Calculated properties

crystal & symmetry & system & functional & remark & substitution energy E_sub [eV] \\
\hline
Mn2Fe4PdNi5 & P2/m, #10 & substitutional Co impurity at the Mn site, 1/4 substitution & PET-OMat-S (machine-learned potential) & - & 0.0 \\
Ga7P2As2Sb3 & P1 & Zn substituting for Ga (next to 4 Sb), 1 in 14 & LDA & doubtful: it includes the strain energy of another functional's geometry & 0.4 \\
Sn2Ge4SeTe5 & P3m1, #156 & substitutional Ag impurity at the Sn site (3-fold site), 1/6 substitution & PET-OMAD-S (machine-learned potential) & - & 0.6 \\
Zr5TaSb2 & C2/c, #15 & substitutional P impurity at the Sb site, 1/8 substitution & PET-OMat-S (machine-learned potential) & - & -0.6 \\
Al6C3N2 & R-3m, #166 & substitutional Ir impurity at the Al site (next to 1 N), 1/24 substitution & TM & doubtful: it includes the strain energy of another functional's geometry & 3.9 \\
Ti5Si3 & P63/mcm, #193 & substitutional Bi impurity at the Ti site (8-fold site), 1/30 substitution & LDA & doubtful: it includes the strain energy of another functional's geometry & 4.5 \\
Sc4AgZn2In & R-3m, #166 & substitutional Mg impurity at the Zn site, 1/8 substitution & TM & doubtful: it includes the strain energy of another functional's geometry & 0.5 \\
Ag2PbSnCl6 & R3 & I substituting for Cl (site 1 of 2), 1 in 24 & r²SCAN & - & 0.7 \\
Ga4Al2N5P & R3 & O substituting for N (site 3 of 3), 1 in 10 & LDA & doubtful: it includes the strain energy of another functional's geometry & -0.5 \\
wurtzite ZnS & - & substitutional Ta impurity at the Zn site, 1/18 substitution & r2SCAN+rVV10 & - & 3.5 \\
MnAl2 & Cmcm, #63 & substitutional Zn impurity at the Al site (next to 6 Al and 6 Mn), 1/24 substitution & r²SCAN & not the ground state & 0.4 \\
Ta2Mo3S5Se5 & P1, #1 & substitutional Bi impurity at the Mo site (next to 4 S and 2 Se), 1/6 substitution & SevenNet-0 (machine-learned potential) & doubtful: it includes the strain energy of another functional's geometry & 3.3 \\
Zr3CN & R3m, #160 & substitutional Ti impurity at the Zr site (next to 3 N), 1/21 substitution & GGA-PBEsol & - & 0.1 \\
Ba2TaNbO6 & Fm-3m, #225 & substitutional Fe impurity at the Ta site, 1/4 substitution & optB88-vdW & doubtful: it includes the strain energy of another functional's geometry & 2.4 \\
Pb3O4 & Pbam, #55 & substitutional Br impurity at the O site (3-fold site), 1/16 substitution & LDA & doubtful: it includes the strain energy of another functional's geometry & 2.4 \\
SrAg2Al5 & Immm, #71 & substitutional Au impurity at the Ag site, 1/8 substitution & r2SCAN+SOC & - & -1.2 \\